DFT results

Formula  Symmetry  System  Functional  Remark  Bulk modulus [GPa]  measured
MgAgAs-type LuNiSb  -  -  AM05+U  -  107  -
monoclinic gallium vanadate  C2/m, monoclinic  -  PET-OMat-S (machine-learned potential)  -  127  -
orthorhombic AuCuHfSn4Zr  Pmm2, orthorhombic  -  MACE-MPA-0 (machine-learned potential)  -  105  -
hexagonal AgLuO2  P63/mmc, hexagonal  -  DFT-PBEsol  -  123  -
tetragonal Ga2SrZn2  P4/nmm, tetragonal  -  MACE-MPA-0 (machine-learned potential)  -  45  -
tetragonal BaCa3H4Mg4Sb4  I4mm, tetragonal  -  PET-OMAD-S (machine-learned potential)  -  39  -
CoNiAl2  Fm-3m  -  PET-OMat-S (machine-learned potential)  -  161  -
trigonal Ba3Bi4Cu2Mg2  P-3m1, trigonal  -  DFT-PBEsol  -  40  -
trigonal AgCl6CoCs2  P-3m1, trigonal  -  DFT-PBEsol  -  10  -
trigonal Fe2Mn3Pt  P3m1, trigonal  -  DFT-r2SCAN  not the ground state  105  -
cubic Co2Ni  Fd-3m, cubic  on the lattice of RhCo2  DFT-PBEsol  -  154  -
cubic Cl6CsP  F-43m, cubic  -  DFT-PBEsol  -  5  -
monoclinic Bi2Cd2GeP2Sn  C2, monoclinic  -  DFT-PBEsol  -  48  -
hexagonal Cu2Hf3PdZn3  P-62m, hexagonal  -  MACE-MPA-0 (machine-learned potential)  -  115  -
Au2Al2SeS3  C2  on the lattice of Ag2Al2SeS3  PET-MAD-S 1.6 (machine-learned potential)  -  33  -
orthorhombic ClLiO2  Cmcm, orthorhombic  -  vdW-DF2  -  28  -
monoclinic As3BiRu2  Pm, monoclinic  -  PET-MAD-S 1.6 (machine-learned potential)  -  142  -
tetragonal Co2O5Y2  P42/m, tetragonal  -  PET-OMat-S (machine-learned potential)  -  109  -
cubic F6Fr2Pd  Fm-3m, cubic  -  DFT-r2SCAN  -  18  -
rhombohedral lead zirconate  R-3, rhombohedral  -  DFT-r2SCAN  -  38  PbZrO3 (orthorhombic perovskite, Pbam): bulk modulus = 154 GPa
monoclinic Co2Mn2Ni5  C2/m, monoclinic  -  MACE-MPA-0 (machine-learned potential)  -  162  -
triclinic CuO6Y3  P-1, triclinic  -  DFT-r2SCAN  -  151  -
tetragonal IrZr  P4/mmm, tetragonal  -  PET-OMat-S (machine-learned potential)  -  182  -
tetragonal AgAl4Ni3  P4/mmm, tetragonal  -  DFT-PBEsol  -  156  -
Ag2HgSnSe2Te2  C2  -  DFT-r2SCAN  -  42  -
tetragonal Mo5Ta3  P4/mmm, tetragonal  -  EAM (force field)  -  232  -
La2Ni2SnSiC2  P4mm  -  DFT-r2SCAN  -  114  -
orthorhombic Bi2FeIrO8  Cmmm, orthorhombic  -  SevenNet-l3i5 (machine-learned potential)  -  131  -
tetragonal copper(I) tetrabromoaluminate  I-4, tetragonal  on the lattice of CuGaBr4  DFT-HSE06  -  5  -
SnSTe  F-43m  on the lattice of ReSTe  DFT-PBEsol  -  120  -
Ti3In5  Cmmm  -  DFT-PBEsol  -  96  -
Ba2RuBiO6  Fm-3m  -  MACE-MPA-0 (machine-learned potential)  not the ground state  124  -